Calculations on Si(nPr)(OMe)3 adsorbed on Si(100)-(2×1), with one OH and one H on each dimer, and every OH on the same side of the row (coverage 0.42 per nm², intact) with rev-vdW-DF2//r2SCAN+rVV10 (remark: not checked against measurements) yield an Ead (negative values indicate attraction to the surface) of -0.80 eV. With ωB97M-V//r2SCAN+rVV10, we obtain for TiCl4 adsorbed on bare anatase TiO2(001) (coverage 0.78 per nm², intact) (remark: not checked against measurements; partly dissociated, with a bond stretched by over 18%; the real surface's reconstruction is left out; at best metastable, as a reacted form is lower in r2SCAN+rVV10; a bond of the surface opens) an Ead (negative values indicate attraction to the surface) of -3.47 eV. With rev-vdW-DF2, we obtain for HI adsorbed on bare W(110) (coverage 0.88 per nm², intact) (remark: the same calculation in r2SCAN+rVV10 missed its lab check; at best metastable, as a reacted form is lower in r2SCAN+rVV10) an Ead (negative values indicate attraction to the surface) of -0.84 eV. With RPA@PBEsol//r2SCAN+rVV10, we obtain for EtOH adsorbed on α-quartz SiO2(0001) with 9.7 geminal silanols per nm² (coverage 0.70 per nm², intact) (remark: the same calculation in CCSD(T)-corrected RPA+rSE missed its lab check) an Ead (negative values indicate attraction to the surface) of -0.50 eV. Calculations on SiMe3(OEt) adsorbed on hydroxylated monoclinic HfO2(-111), with 2.3 terminal OH and 2.3 bridging OH per nm² (coverage 0.76 per nm², intact) with RPBE-D3//r2SCAN+rVV10 (remark: not checked against measurements) yield an Ead (negative values indicate attraction to the surface) of -1.08 eV. With ωB97M-V//r2SCAN+rVV10, we obtain for AlCl3 adsorbed on fluorinated α-Al2O3(0001), with 5.1 terminal F and 5.1 bridging F per nm² (coverage 0.73 per nm², intact) (remark: not checked against measurements; counts from the monomer, though the vapour can be largely dimers) an Ead (negative values indicate attraction to the surface) of -1.57 eV. With HSE06-D3//r2SCAN+rVV10, we obtain for MgCp2 adsorbed on fluorinated wurtzite ZnO(10-10), with 11.9 F per nm² (coverage 0.75 per nm², intact) (remark: not checked against measurements; partly dissociated, with a bond stretched by over 18%; the gap nearly closes, so it's sensitive to the cell and method; the surface is metastable, as it has a lower form; a bond of the surface opens) an Ead (negative values indicate attraction to the surface) of -1.65 eV. With RPA@PBEsol//r2SCAN+rVV10, we obtain for SiH4 adsorbed on bare bixbyite Y2O3(111) (coverage 0.52 per nm², intact) (remark: not checked against measurements) an Ead (negative values indicate attraction to the surface) of -0.60 eV. Calculations on ZnEt2 adsorbed on a free monolayer of MoS2 (coverage 0.72 per nm², intact) with rev-vdW-DF2//r2SCAN+rVV10 (remark: not checked against measurements) yield an Ead (negative values indicate attraction to the surface) of -0.47 eV. With rev-vdW-DF2, we obtain for SiF3I on tetragonal MoSi2(112) with Si termination (remark: this method missed its lab check) an adsorption energy, with more negative values meaning stronger binding of -0.37 eV and a formation energy with HF(g), SiH4(g), HI(g) and H2(g) as reference species of -4.80 eV. With optB88-vdW//rev-vdW-DF2, we obtain for SiI4 adsorbed on Si-terminated Mo5Si3(110) (remark: the same calculation in rev-vdW-DF2 missed its lab check) an adsorption energy, with more negative values meaning stronger binding of -2.67 eV and a formation energy relative to HI(g), SiH4(g) and H2(g) of -5.41 eV. Calculations on Hhfac adsorbed on Ir(211) (Hhfac: hexafluoroacetylacetone (enol)) with rev-vdW-DF2 (remark: this method missed its lab check) yield an adsorption energy, with more negative values meaning stronger binding of -2.42 eV and a formation energy with H2O(g), CH4(g), HF(g) and H2(g) as reference species of 7.33 eV.